DFT results

* β-cobalt metal, -1% uniaxial strain along [001]: DFT-r2SCAN total magnetic moment per atom 1.87 Bohr magnetons per atom; vs lab value: unstrained Co (close-packed cubic, Fm-3m): saturation moment per atom 1.7 μB
* Heusler ZrCo2Al: DFT-r2SCAN total magnetic moment per atom 0.25 Bohr magnetons per atom; vs lab value: saturation moment per atom 0.152 μB (L2_1)
* Co12Ag3Pd (P-6m2): DFT (LDA) total magnetic moment per atom 1.18 Bohr magnetons per atom
* Mn2Ru4SiGe (P4/mmm, no. 123), on the lattice of Mn2Co4SiGe: DFT-r2SCAN total magnetic moment per atom 0.76 Bohr magnetons per atom
* MnNi5 (P-62m, no. 189): PBEsol+SOC total magnetic moment per atom 0.96 Bohr magnetons per atom
* Ru2Co11NiZn2 (I4/mmm): SOGGA11 total magnetic moment per atom 0.64 Bohr magnetons per atom
* Fe3PtNi12 (P4/mmm, no. 123): DFT-HSE06 total magnetic moment per atom 1.27 Bohr magnetons per atom
* NaPuCO5 (P63/mmc), +2.4% biaxial strain in the (11-20) plane: DFT-PBEsol total magnetic moment per atom 0.38 Bohr magnetons per atom